amorphous HfO2 with 6.7 OH per nm², tetrakis(dimethylamido)hafnium adsorbed on a full inhibitor layer of CF3C2H4SH (bound by CF3C2H4SH + OH* → C3H4SF3* + H2O; 3.3 per nm²), less one molecule per cell,, 1.19 nm² cell / r2SCAN+rVV10 (remark: not checked against measurements; one patch of a glass that a learned potential made) / molecular adsorption energy (negative if bound) -0.94 eV
clean Ru(0001) surface, bis(acetylacetonato)dicarbonylruthenium adsorbed on a full inhibitor layer of acetylacetone (enol) (bound by Hacac → C5H7O2* + ½ H2; 2.5 per nm²), 1.57 nm² surface unit cell / transition-state theory on optB88-vdW//r2SCAN+rVV10 (remark: not checked against measurements; the adsorbed precursor has a lower state, perhaps behind a barrier; the inhibitors move aside, over an unknown barrier; with estimated vibrations) / Arrhenius activation energy of molecular desorption (250 °C) 1.03 eV / log10 of the rate constant of molecular desorption in s⁻¹ (150 °C) 8.1 / log10 of the rate constant of molecular desorption in s⁻¹ (250 °C) 10.5 / log10 of the rate constant of molecular desorption in s⁻¹ (350 °C) 12.1
clean Co(0001) surface, HfCl4 adsorbed on a full inhibitor layer of trimethoxy(propyl)silane (bound by Si(nPr)(OMe)3 → SiC6H15O3* + ½ H2; 1.4 per nm²), less one molecule per cell,, 1.47 nm² surface unit cell / transition-state theory on optB88-vdW//r2SCAN+rVV10 (remark: not checked against measurements; the inhibitors move aside, over an unknown barrier; with estimated vibrations) / Arrhenius activation energy of molecular desorption (250 °C) 2.14 eV / log10 of the rate constant of molecular desorption in s⁻¹ (150 °C) -7.9 / log10 of the rate constant of molecular desorption in s⁻¹ (250 °C) -3.1 / log10 of the rate constant of molecular desorption in s⁻¹ (350 °C) 0.2
clean Cu(111) surface, trihydrido(trimethylamine)aluminium adsorbed on a full inhibitor layer of butanethiol (bound by BuSH → C4H9S* + ½ H2; 6.1 per nm²), less one molecule per cell,, 1.48 nm² surface unit cell / transition-state theory on r2SCAN+rVV10 (remark: not checked against measurements; it binds more strongly between the inhibitors; rates may be too high at low temperature; with estimated vibrations) / log10 of the rate constant of molecular desorption in s⁻¹ (150 °C) 12.9
a-SiO2 (4.1 OH/nm²), tricarbonyl(trimethylenemethane)ruthenium adsorbed on a full inhibitor layer of benzoic acid (bound by PhCOOH + OH* → C7H5O2* + H2O; 3.4 per nm²), 1.45 nm² surface unit cell / ωB97M-V//r2SCAN+rVV10 (remark: not checked against measurements; one patch of a glass that a learned potential made; the slab has a lower form) / molecular adsorption energy (negative if bound) -0.70 eV
H-passivated 4H-SiC(0001) with one H atom per top-layer Si, reaction Si-H* + HfCp(NMe2)3 → Si-NMe2* + HfH(C5H5)(NMe2)2 (HfCp(NMe2)3 = (cyclopentadienyl)tris(dimethylamido)hafnium), 0.98 nm² surface unit cell / optB88-vdW//r2SCAN+rVV10 (remark: not checked against measurements; on the hexagonally stacked one of this polytype's two terraces) / reaction energy (from the separated reactants to the adsorbed products) -0.11 eV / reaction energy (from the separated reactants to the separated products) 0.76 eV / desorption energy of the gaseous product 0.87 eV
clean W(110) surface, bis(tert-butylimido)bis(dimethylamido)molybdenum adsorbed on a full inhibitor layer of aniline (bound by aniline → C6H6N* + ½ H2; 2.7 per nm²), less one molecule per cell,, lateral cell area 1.48 nm², under 10 Pa of gas / transition-state theory on rev-vdW-DF2//r2SCAN+rVV10 (remark: not checked against measurements; with estimated vibrations) / log10 of the equilibrium fractional coverage by the intact molecule, ignoring reactions (250 °C) -6.7
bare amorphous Al2O3, reaction Ru(tmm)(CO)3 → Ru(tmm)(CO)2* + CO (Ru(tmm)(CO)3 = tricarbonyl(trimethylenemethane)ruthenium), 1.11 nm² cell, gas at 10 Pa / transition-state theory on HSE06-D3(BJ)//r2SCAN+rVV10 (remark: r2SCAN+rVV10 missed its lab check on sticking probabilities; one patch of a glass that a learned potential made) / log10 of the reverse rate constant in s⁻¹ (250 °C) 12.7 / log10 of the reaction probability per collision (250 °C) -3.1
Si(100)-2×1 fully covered by H–Si–Si–OH dimers with the same orientation along the row, reaction Si-H* + MoCl5 → Si-Cl* + MoHCl4 at a full inhibitor layer of (dimethylamino)trimethylsilane (bound by SiMe3(NMe2) + H* → SiC3H9* + C2H7N; 3.4 per nm²), less one molecule per cell,, lateral cell area 1.18 nm², under 10 Pa of gas / transition-state theory on HSE06-D3(BJ)//r2SCAN+rVV10 (remark: not checked against measurements; an electron may have moved between the precursor and the surface; an unconfirmed saddle; its electronic state is in doubt; with estimated vibrations) / log10 of the net rate per site in s⁻¹, ignoring competing reactions (250 °C) -3.9 / log10 of the net rate per site in s⁻¹, ignoring competing reactions (400 °C) -3.1 / log10 of the net rate per site in s⁻¹, ignoring competing reactions (550 °C) -2.5
amorphous Ta2O5 with an OH density of 4.7 nm⁻², functionalized through Mo(cht)(CO)3 → Mo(cht)(CO)2* + CO, cht = cycloheptatriene, reaction Mo(cht)(CO)2* + H2 → Mo(cht)(CO)(H2)* + CO, lateral cell area 1.27 nm², under 10 Pa of gas / transition-state theory on ωB97M-V//r2SCAN+rVV10 (remark: not checked against measurements; one patch of a glass that a learned potential made; the ligand could probably leave far faster unaided; the slab has a lower form; with estimated vibrations) / log10 of the rate constant of the reaction from the adsorbed state in s⁻¹ (250 °C) 0.3
Cu2O(100) with 5.6 bridging OH per nm² (a model of copper's native oxide), carrying the product of O-H* + RuCpEt(CO)2 → O-RuEt(CO)2* + CpH, reaction RuEt(CO)2* + H2 → RuH(CO)2* + C2H6, lateral cell area 1.43 nm², under 10 Pa of gas / transition-state theory on r2SCAN+rVV10 (remark: not checked against measurements; a higher saddle may lie on the way; its electronic state is in doubt; the path was followed in a higher electronic state; the precursor's own reaction is doubtful) / log10 of the net rate per site in s⁻¹, ignoring competing reactions (150 °C) -9.9 / log10 of the net rate per site in s⁻¹, ignoring competing reactions (250 °C) -7.5 / log10 of the net rate per site in s⁻¹, ignoring competing reactions (350 °C) -5.9 / log10 of the net rate per site in s⁻¹, ignoring competing reactions (450 °C) -4.7
bare TiN(100), dicobalt hexacarbonyl tert-butylacetylene adsorbed on a full inhibitor layer of aniline (bound by aniline → C6H6N* + ½ H2; 4.5 per nm²), less one molecule per cell,, 1.78 nm² cell / optB88-vdW//r2SCAN+rVV10 (remark: not checked against measurements) / molecular adsorption energy (negative if bound) -1.08 eV
Si0.5Ge0.5(100)-(2×1) slab with one H adsorbed on each atom of the surface dimers, reaction Ge-H* + MoF6 → Ge-MoF5* + HF, 1.22 nm² surface unit cell / r2SCAN+rVV10 (remark: this method missed its lab check on barriers; a higher saddle may lie on the way; one random arrangement of the alloy; the path was followed in a higher electronic state) / transition-state energy (relative to the separated reactants) 0.83 eV
bare cubic TaN(100), distorted, reaction HfCl4 → HfCl3* + Cl* at a full inhibitor layer of aniline (bound by aniline → C6H6N* + ½ H2; 3.9 per nm²), less one molecule per cell,, lateral cell area 1.54 nm², under 10 Pa of gas / transition-state theory on rev-vdW-DF2//r2SCAN+rVV10 (remark: not checked against measurements; its electronic state is in doubt; the ideal slab's distortion is peculiar to this cell; with estimated vibrations) / Arrhenius activation energy of the reaction from the adsorbed state (250 °C) 0.90 eV / log10 of the rate constant of the reaction from the adsorbed state in s⁻¹ (250 °C) 4.5 / log10 of the reverse rate constant in s⁻¹ (250 °C) 4.1 / log10 of the forward rate per site in s⁻¹, ignoring the reverse reaction (250 °C) 3.9
clean C54-TiSi2(001) surface, reaction HfCl4 → HfCl3* + Cl* at a full inhibitor layer of pyridine (bound by pyridine → C5H4N* + H*; 3.8 per nm²), less one molecule per cell,, 1.57 nm² surface unit cell / optB88-vdW//r2SCAN+rVV10 (remark: not checked against measurements; a higher saddle may lie on the way; the slab has a lower form) / activation barrier (from the adsorbed state) 1.60 eV
clean Mo(110) surface, reaction Ru(tmm)(CO)3 → C7H5O3Ru* + H* (by C-H scission; Ru(tmm)(CO)3 = tricarbonyl(trimethylenemethane)ruthenium) at a full inhibitor layer of acetic acid (bound by AcOH → C2H3O* + O* + ½ H2; 3.9 per nm²), less one molecule per cell,, lateral cell area 1.54 nm², under 10 Pa of gas / transition-state theory on optB88-vdW//r2SCAN+rVV10 (remark: not checked against measurements; assumes that the H is carried off; no path to this product was searched; with estimated vibrations) / log10 of the net rate per site in s⁻¹, ignoring competing reactions (150 °C) -5.6 / log10 of the net rate per site in s⁻¹, ignoring competing reactions (250 °C) -5.1 / log10 of the net rate per site in s⁻¹, ignoring competing reactions (350 °C) -4.7
wurtzite CoO(0001) with 5.7 bridging OH per nm² (a model of cobalt's native oxide), carrying the product of RuCp2 → C10H9Ru* + H* (by C-H scission, and then H2O leaves to the gas, taking the surface's OH with it), reaction Ru(C5H5)(C5H4)* + H2 → RuH(C5H4)* + CpH, lateral cell area 1.40 nm², under 10 Pa of gas / transition-state theory on optB88-vdW//r2SCAN+rVV10 (remark: not checked against measurements; the precursor's own reaction is doubtful; this method nearly closes the oxide's gap) / log10 of the net rate per site in s⁻¹, ignoring competing reactions (150 °C) -22.1 / log10 of the net rate per site in s⁻¹, ignoring competing reactions (250 °C) -16.4 / log10 of the net rate per site in s⁻¹, ignoring competing reactions (350 °C) -12.6 / log10 of the net rate per site in s⁻¹, ignoring competing reactions (450 °C) -10.0
amorphous Si3N4 with surface densities of 4.3 NH2 and 4.3 NH per nm², reaction C4H11O3Si* + H2O → Si(nBu)(OH)3 + OH* at a full inhibitor layer of butyltrihydroxysilane (bound by Si(nBu)(OH)3 + NH2* → SiC4H11O3* + NH3; 3.4 per nm²), lateral cell area 1.16 nm², under 10 Pa of gas / transition-state theory on ωB97M-V//r2SCAN+rVV10 (remark: r2SCAN+rVV10 missed its lab check on layers' densities and losses; its edge-sharing tetrahedra may be unusually reactive; one patch of a glass that a learned potential made; the slab has a lower form) / Arrhenius activation energy of the reaction from the adsorbed state (250 °C) 1.70 eV / log10 of the rate constant of the reaction from the adsorbed state in s⁻¹ (250 °C) -4.7 / log10 of the reverse rate constant in s⁻¹ (250 °C) -0.2 / Arrhenius activation energy of desorption of the gaseous product (250 °C) 1.20 eV / log10 of the rate constant of desorption of the gaseous product in s⁻¹ (250 °C) 8.4 / log10 of the reaction probability per collision (250 °C) -17.6
bare CoSi2(111), ending in a Si-Co-Si trilayer, reaction [C6H6N]* + MoCl5 → Cl* + [C6H6N]MoCl4 at a full inhibitor layer of aniline (bound by aniline → C6H6N* + H*; 3.6 per nm²), less one molecule per cell,, 1.10 nm² cell / optB88-vdW//r2SCAN+rVV10 (remark: not checked against measurements) / reaction energy (from the separated reactants to the separated products) -0.06 eV
a-TiO2 (4.1 OH/nm²), reaction O-[C3H9Si]* + TiCl4 → O-TiCl3* + [C3H9Si]Cl at a full inhibitor layer of (dimethylamino)trimethylsilane (bound by SiMe3(NMe2) + H* → SiC3H9* + C2H7N; 3.4 per nm²), lateral cell area 1.46 nm², under 10 Pa of gas / transition-state theory on rev-vdW-DF2//r2SCAN+rVV10 (remark: not checked against measurements; one patch of a glass that a learned potential made; with estimated vibrations) / Arrhenius activation energy of the reaction from the adsorbed state (250 °C) 1.31 eV / log10 of the rate constant of the reaction from the adsorbed state in s⁻¹ (250 °C) 0.5 / log10 of the reverse rate constant in s⁻¹ (250 °C) -0.2 / log10 of the reaction probability per collision (250 °C) -11.7
amorphous WO3 with 4.1 OH per nm² (a model of tungsten's native oxide), reaction O-H* + Ru(EtCp)(dmpd) → O-Ru(dmpd)* + EtCpH (Ru(EtCp)(dmpd) = (2,4-dimethylpentadienyl)(ethylcyclopentadienyl)ruthenium), 1.46 nm² cell / HSE06-D3(BJ)//r2SCAN+rVV10 (remark: r2SCAN+rVV10 missed its lab check on barriers; one patch of a glass that a learned potential made) / activation barrier (from the adsorbed state) 0.84 eV / transition-state energy (relative to the separated reactants) -0.35 eV
hydroxylated rutile SnO2(110), with 4.7 terminal OH and 4.7 bridging OH per nm², reaction O-H* + HfCp(NMe2)3 → O-Hf(NMe2)3* + CpH (with further changes of bonds; HfCp(NMe2)3 = (cyclopentadienyl)tris(dimethylamido)hafnium), 1.29 nm² cell / HSE06-D3(BJ)//r2SCAN+rVV10 (remark: not checked against measurements; other bonds change too; sensitive to the slab's thickness) / reaction energy (from the separated reactants to the separated products) -1.66 eV
clean Pt(111) surface, reaction C4H9S* → C4H8 + SH* at a full inhibitor layer of butanethiol (bound by BuSH → C4H9S* + ½ H2; 5.4 per nm²), 1.67 nm² surface unit cell / r2SCAN+rVV10 (remark: the reference surface relaxed to a lower form) / Bader charge of the reacting S atom at the transition state -0.24 e / Bader charge of the reacting H atom at the transition state 0.16 e
amorphous MoO3 with 4.1 OH per nm² (a model of molybdenum's native oxide), carrying the product of O-H* + Ru(EtCp)(NC4H4) → O-Ru(EtCp)* + pyrrole, reaction Ru(EtCp)* + H2 → RuH(EtCp)* + H* (with that H on an atom that held the fragment), 1.46 nm² surface unit cell / optB88-vdW//r2SCAN+rVV10 (remark: not checked against measurements; from a constrained structure, not a true saddle; one patch of a glass that a learned potential made; the precursor's own reaction is doubtful) / activation barrier (from the adsorbed state) 0.81 eV / transition-state energy (relative to the separated reactants) 0.67 eV